Calculated properties

formula, space group, system, theory, remark, result
the aqueous cleavage of the Si-N bond of SiF3-NHSiH3 (a cluster model of silicon nitride) by H2PO4⁻, -, "3 further explicit waters, etchant at 1 mol/L, associative path", PBE0-D3(BJ)/SMD//B3LYP-D4, this method missed its lab check; ωB97M-V's Si-N barriers are far below those from measured etch rates, Δ‡G at 25 °C (greatest increase from the reactants or any preceding local minimum) 37.8 kJ mol⁻¹; base-10 logarithm of the per-bond Eyring rate in s⁻¹ at 25 °C and an etchant concentration of 1 mol L⁻¹ 6.2
A-lanthana, -, "N-Ge pair (N_{O}–Ge_{La}), charge +2, at a 4-fold site of O, C1 symmetry, local vibrational mode: the 3rd highest of 3 found about its light atoms", r²SCAN, "its lab check passed, but had no case like this; further local modes may be missing", Δω_harm (¹⁴N → ¹⁵N at the defect N) -11.9 1/cm
antiparallel-stacked bilayer PtSe₂ (AbC CbA), -, "under a vertical pressure of 4 GPa, sites lettered from the bottom, anions in capitals", r2SCAN+rVV10, not checked against measurements, energy (enthalpy) with respect to AbC AcB stacking 348.22 meV per unit cell; vdW gap d_vdW (atomic plane to atomic plane) 3.371 Å
"amorphous MoO₃, OH coverage 4.1 nm⁻² (native MoOx model)", -, "reaction O-H* + Ru(dmbd)(CO)3 → O-Ru(CO)3(dmbd·H)* (Ru(dmbd)(CO)3 = tricarbonyl(2,3-dimethylbutadiene)ruthenium), 1.46 nm² cell", HSE06-D3(BJ)//r2SCAN+rVV10, r2SCAN+rVV10 missed its lab check on barriers; a lower path may exist; a structure isn't fully relaxed; its electronic state is in doubt; one patch of a glass that a learned potential made; the path was followed in a higher electronic state, TS energy relative to separated reactants -0.27 eV
gas-phase MoOF₄···Si(OCH₃)(OSiH₃)₃ reactant complex leading to MoO(OSi(OSiH₃)₃)F₃ + CH₃F, -, singlet; second reactant: a molecular model of a methoxy group; surface modeled: silica, ωB97M-V//ωB97X-D3(BJ), not checked against measurements, ΔH(298 K) relative to separated reactants -79.2 kJ mol⁻¹
B4 zinc oxide, -, "Mn atom occupying a Zn lattice site (Mn_{Zn}), net spin 3 μB at charge +2 and 4 μB at charge +1", HISS, such values missed their lab check, "effective phonon energy at charge +2, +2/+1 configuration coordinate 49 meV; E(q = +1, R_eq of q = +2) − E(q = +1, R_eq of q = +1) 1.41 eV; dimensionless Huang–Rhys coupling constant S for the defect relaxing in charge state +1 from its charge +2 geometry 28; effective phonon energy at charge +1, +2/+1 configuration coordinate 48 meV; 0 K emission peak width (FWHM) for capture of a CBM electron by the +2 charge state 0.68 eV"
NO on free-standing monolayer MoS₂ with 1/16 of the top-layer S atoms removed, -, "coverage 0.72 per nm², intact", r2SCAN+rVV10, -, shortest N_ads–Mo_surf bond distance 2.13 Å; largest change in nitrogen-oxygen bond length on adsorption 0.100 Å
"otherwise H-covered Si(001)-2×1, with one Ga atom in the nearest like top site that isn't bonded to the site", -, "reaction Si2H6(g) → SiH3* + SiH3* (dissociative adsorption) at the two atoms of one dimer (bare Si and bare Si), no H on Ga, 2.36 nm² cell", rev-vdW-DF2//r2SCAN+rVV10, r2SCAN+rVV10 missed its lab check on barriers, "activation barrier relative to the adsorbed state 0.62 eV; transition state energy with respect to the isolated reactants 0.07 eV; ΔE‡_rev 2.58 eV; maximum uphill energy along the reaction pathway, from any state to any later one 0.62 eV"
reaction Ru(PhEt)(chd)* → Ru(cyclo[C(CH2CH2)CHCHCHCHCH])(chd)* + H* on Ru(10-15), -, "PhEt: ethylbenzene, chd: 1,3-cyclohexadiene", harmonic transition-state theory on rev-vdW-DF2, this method missed its lab check on barriers, log10 of the reaction probability per gas-surface collision at 300 °C 0.0
amorphous HfO2 with 6.7 OH per nm², -, "reaction [C6H13S]* + HfCp(NMe2)3 → NMe2* + [C6H13S]Hf(C5H5)(NMe2)2 (HfCp(NMe2)3 = (cyclopentadienyl)tris(dimethylamido)hafnium) at a full inhibitor layer of hexanethiol (bound by HexSH + OH* → C6H13S* + H2O; 4.2 per nm²), 1.19 nm² cell, gas at 10 Pa", transition-state theory on r2SCAN+rVV10, "not checked against measurements; a higher saddle may lie on the way; from a constrained structure, not a true saddle; one patch of a glass that a learned potential made; with estimated vibrations", "activation energy of the reaction from the adsorbed state, from the local Arrhenius slope at 250 °C 2.82 eV; log10(ν / s⁻¹) of the reaction out of the adsorbed state at 250 °C 8.1; log10 of the forward rate constant from the adsorbed state (s⁻¹) at 250 °C -19.0; log10 of the reaction probability per surface collision at 250 °C -32.6"
sinoite (disilicon dinitride oxide), -, "migration of the F interstitial, path: the lowest for long-range travel along one line, charge -1", r²SCAN, not checked against measurements, "E_m 0.98 eV; pressure derivative of the migration barrier, dE_m/dP 2.1 Å³; rate of change of the diffusion barrier with equibiaxial tensile strain in the (001) plane -47 meV/%; change in migration barrier per unit tensile strain, uniaxial stress along [100] -71 meV/%"
"Si(111), with one H on each top Si atom, then modified (added H: 6.9 per nm²)", -, "recoil ejection of SiH3 from the surface, kick along the outward normal to the group SiH3 as a whole, which has 1 Si-Si bond to the surface and whose Si lies 0.68 Å below the highest atom, 1.15 nm² cell at 0 K", r²SCAN, Bader's method divides the host's own bonds unreliably, net Bader charge of the kicked silicon atom prior to recoil 1.91 e; average net atomic charge (Bader) per Si atom bonded to it before the recoil is applied -0.01 e
"SiOCH, modeled as methylated amorphous SiO₂ with 2.8 Si-CH₃ and 1.4 OH per nm²", -, "reaction O-H* + Zr(NMe2)4 → O-Zr(NMe2)3* + HNMe2 (Zr(NMe2)4 = tetrakis(dimethylamido)zirconium), 1.45 nm² cell", r2SCAN+rVV10, not checked against measurements; one patch of a glass that a learned potential made; the slab may have a lower form, ΔE_rxn (separated reactants → adsorbed products) -2.37 eV; overall energy change of reaction from isolated reactants to isolated products -1.61 eV; desorption energy of the gaseous by-product 0.76 eV
"otherwise H-covered Si(001)-2×1, with one Ge atom in the nearest like top site that isn't bonded to the site", -, "reaction SiH2Cl2(g) → SiH2Cl* + Cl* (dissociative adsorption) at the two atoms of one dimer (bare Si and bare Si), 2.36 nm² cell", transition-state theory on HSE06-D3(BJ)//r2SCAN+rVV10 with a ωB97M-V cluster correction, r2SCAN+rVV10 missed its lab check on barriers, "log₁₀ of the rate of crossing the barrier from the gas, per free site, in s⁻¹, at p = 1 Torr and T = 400 °C 3.8; log₁₀ of the rate of crossing the barrier from the gas, per free site, in s⁻¹, at p = 1 Torr and T = 600 °C 3.3; log₁₀ of the rate of crossing the barrier from the gas, per free site, in s⁻¹, at p = 1 Torr and T = 800 °C 3.0; log₁₀ of the rate of crossing the barrier from the gas, per free site, in s⁻¹, at p = 1 Torr and T = 1000 °C 2.8; log10 of the surface reaction rate constant in s⁻¹, starting from the adsorbed state, at 400 °C 11.2; log10 of the surface reaction rate constant in s⁻¹, starting from the adsorbed state, at 600 °C 11.3"
4H-silicon carbide, P6₃mc, "Fe atom occupying a Si lattice site (Fe_{Si}), 4H polytype, charge -1, spin 5/2, on the hexagonal site of Si, about C3v symmetry, nucleus: C with 4 Si at 1.87 to 1.89 Å, 4.77 Å from the atom with the most spin, mean of 6 alike", r2SCAN on HSE06 geometries, -, atomic spin population (Voronoi partitioning) 0.018 electrons
adsorbed CH₃NCH₂ on Ni–Si-terminated NiSi(010) (lattice constants ordered b < a < c), -, -, RPBE//rev-vdW-DF2, the same calculation in rev-vdW-DF2 missed its lab check on binding energies, Gibbs adsorption energy within the harmonic approximation at 200 °C and 10 Pa -0.10 eV; Gibbs adsorption energy within the harmonic approximation at 300 °C and 10 Pa 0.18 eV; Gibbs adsorption energy within the harmonic approximation at 400 °C and 10 Pa 0.46 eV